Simulation summary

Calculations on LiSr2NTe (P4/mmm) with PBEsol+D3 yield a mean atomic volume of 22.7 Å^3/atom.
With HSE, we obtain for Cu2ZnSnSe3Te (Cm) (-1.2% biaxial strain in the (001) plane) (remark: doubtful) a calculated Eg (direct) of 0.598 eV.
With WC, we obtain for InO₆RuSr₂ (Fm3̄m) (keeping the Sr₂RuAlO₆ lattice) a highest spin moment of any atom of 1.367 μ_B.
With vdW-DF2, we obtain for F₆MnPb (P1̄) (keeping the MnSnF₆ lattice) a highest spin moment of any atom of 2.638 μ_B.
With MACE-MPA-0 (machine-learned potential), we obtain for Fe₆Ge₂Si (P6̄2m) a shear modulus (VRH average) of 48.83 GPa, a modulus of elasticity (Hill average) of 133.0 GPa, a C11 of 232.7 GPa, a C12 of 129.8 GPa, a C13 of 143.0 GPa and a C33 of 171.1 GPa.
With DFT-LDA, we obtain for Hg2Cd2Se3Te (P-4m2) an E_form of -0.34 eV/atom.
With DFT-LDA, we obtain for HfMoZnZr (P4mm) a N(E) within ~0.2 eV of EF of 0.854 states/eV per atom and a mean carrier speed at the Fermi energy of 3.813 10⁵ m/s.
Calculations on HfPtS₂Se₂ (P3m1) with DFT-LDA yield a mean atomic volume of 20.5 Å^3/atom.
Calculations on selenium (Cmme) with HSE06+D3 (remark: without LO-TO splitting) yield a highest-frequency Γ mode without LO–TO splitting of 410 cm-1. In the lab, Se (trigonal, P3121) shows a highest zone-centre phonon of 237 cm⁻¹ (A1 Raman).
With HLE17, we obtain for CsGeH₃ (R3m) an electron band mass of 0.80 m₀.
With GGA-PBEsol, we obtain for AuO₂Y (R3̄m) a C13 of 100.9 GPa, a C33 of 291.9 GPa, a C44 of 8.68 GPa and a Poisson's ratio (Hill) of 0.395.
Calculations on Na₃O₈P₂Y (C2/m) with HSE yield a calculated energy gap of 6.69 eV.
With DFT-LDA, we obtain for Br₆Rb₃Y (R3̄) a calculated Eg (direct) of 4.123 eV.
With PBEsol+D3(BJ), we obtain for As₃Ba₄K₄P (P4̄3m) (remark: doubtful) an ε∞ (isotropic average) of 6.262 and a long-wavelength refractive index n∞ averaged over polarisation directions of 2.502.
Calculations on Fe₂IrRuSn₄Sr₂ (C222) (keeping the Sr₂IrRuFe₂Ge₄ lattice) with GGA-PBEsol yield a lowest ω_opt(Γ) (< 0 if imaginary) of -46.15 cm-1.
Calculations on GeO₈Sn₃ (Pmmm) with r²SCAN+D3(BJ) yield an E_form of -1.86 eV/atom.
With DFT-LDA, we obtain for CoFePbTa (F4̄3m) a magnetic moment per atom of 0.50 Bohr magnetons per atom.
Calculations on Au₂BaSn₂ (P2₁/m) with r²SCAN yield an E_form of -0.64 eV/atom.
With PBEsol on HSE06 bands + SOC, we obtain for GaAlP2 (R3m) (+0.75% biaxial strain in the (0001) plane) a direction-averaged μe at 300 K of 299.9 cm²/Vs, an average electron mobility in the strained plane at 300 K of 304.2 cm²/Vs, a mobility of electrons along the normal to the strained plane at T = 300 K of 291.1 cm²/Vs and an average hole mobility in the strained plane at 300 K of 90.70 cm²/Vs.
Calculations on OsAlO4 (P21/c) with rev-vdW-DF2 yield a magnetic moment per atom of 0.10 Bohr magnetons per atom.
Calculations on ZrHfNbN3 (P3m1) (-2.25% biaxial strain in the (0001) plane) with GGA-PBEsol yield a calculated energy gap of 0.00 eV.
With GGA-PBEsol, we obtain for Mg₃O₄V (P2/c) ((100) biaxial strain, ε = -1.2%) a lowest ω_opt(Γ) (< 0 if imaginary) of 122.9 cm-1.
With r²SCAN+rVV10+SOC, we obtain for Br₃ClCs₂Hg (Immm) a mean atomic volume of 37.3 Å^3/atom.
Calculations on P₂Te₅ (Fdd2) with BLYP (remark: doubtful: it includes the strain energy of another functional's geometry) yield an E_form of 0.22 eV/atom.